Computed values

Q: What does DFT (PBEsol) give for AlNiRuTa [P4mm]?
A: The density of states within about 0.2 eV of the Fermi energy is 0.839 states/eV per atom, the mean Fermi velocity ⟨v_F⟩ is 3.416 10⁵ m/s, the G_VRH is 63.66 GPa, the Hill-averaged Young's modulus is 173.5 GPa, the C11 is 274.9 GPa and the C12 is 148.9 GPa.

Q: What does PBE+D3(BJ) give for the (101) surface of copper monoxide (CuO) [P42/mmc] (thickness t = 7.7 Å)?
A: The density of states within about 0.2 eV of the Fermi energy is 0.720 states/eV per atom.

Task: estimate the AM05 result for the (10-10) surface of hcp Ru [P63/mmc] (9.3 Å film).
Answer: density of states within about 0.2 eV of the Fermi energy 1.246 states/eV per atom

Task: estimate the DFT (PBEsol) result for Ni2GeSi (010) [Pmc21] (thickness t = 16.9 Å).
Answer: density of states within about 0.2 eV of the Fermi energy 0.425 states/eV per atom

Q: What does DFT (PBEsol) give for CoFeSi4 (11-20) [R-3m] (thickness t = 3.8 Å) (remark: doubtful)?
A: The density of states within about 0.2 eV of the Fermi energy is 0.778 states/eV per atom.

Task: estimate the DFT (LDA) result for ZrTiCN (110) [P4/mmm] (thickness t = 9.0 Å).
Answer: density of states within about 0.2 eV of the Fermi energy 0.271 states/eV per atom

Task: estimate the DFT (r2SCAN) result for CaF2-type platinum dialuminide (110) (thickness t = 6.3 Å) (remark: doubtful: the k-mesh, or the interpolation on it, may be too coarse).
Answer: density of states within about 0.2 eV of the Fermi energy 0.519 states/eV per atom

Q: What does DFT (PBE) give for SnPdCuAg (100) [Pmn21] (thickness t = 4.5 Å)?
A: The density of states within about 0.2 eV of the Fermi energy is 0.549 states/eV per atom.

Q: What does vdW-DF-C09 give for a (0001)-cut slab of metallic silver (Ag) (t ≈ 14 Å, outermost Ag atoms replaced with Cu)?
A: The density of states within about 0.2 eV of the Fermi energy is 0.307 states/eV per atom.

Task: estimate the DFT (r2SCAN) result for AlAg (10-10) [P-3m1] (thickness t = 5.1 Å) (remark: doubtful).
Answer: density of states within about 0.2 eV of the Fermi energy 0.378 states/eV per atom

Q: What does DFT (LDA) give for NiIrSi2 [Pmn21]?
A: The density of states within about 0.2 eV of the Fermi energy is 0.186 states/eV per atom.

Q: What does DFT (r2SCAN) give for PtCo (11-20) [R-3m] (thickness t = 6.6 Å)?
A: The density of states within about 0.2 eV of the Fermi energy is 0.914 states/eV per atom, the spin polarization near the Fermi level is -56.24 % and the maximum local spin moment is 2.156 μB.